First-principles data

DFT-r2SCAN gives La2LiAuIn4 (Amm2, orthorhombic) a calculated VBM–CBM gap of 0.00 eV.
DFT-HSE06 predicts that Nb3W5 (Im-3m) (-2.4% biaxial strain in the (001) plane) has a calculated VBM–CBM gap of 0.00 eV.
DFT-PBEsol gives WIrCoCu (F-43m, cubic) (under 4 GPa) a calculated VBM–CBM gap of 0.00 eV.
DFT-HSE06 gives Ca2LaAsO6 (P21/c, monoclinic) (in the Ca2LaSbO6 lattice) a calculated VBM–CBM gap of 4.56 eV.
DFT-HSE06 gives Nb2Sn3S3Se7 (P3m1) a calculated VBM–CBM gap of 0.00 eV.
DFT-PBEsol predicts that PdNb2O6 (C2/m, monoclinic) (remark: doubtful: the gap is so narrow that the bands may be crossed or inverted) has a calculated VBM–CBM gap of 0.09 eV.
DFT-HSE06 predicts that Ga6AlN2As5 (Cm) has a calculated VBM–CBM gap of 0.89 eV.
PBEsol+SOC gives MoCu5 (P-62m) a calculated VBM–CBM gap of 0.00 eV.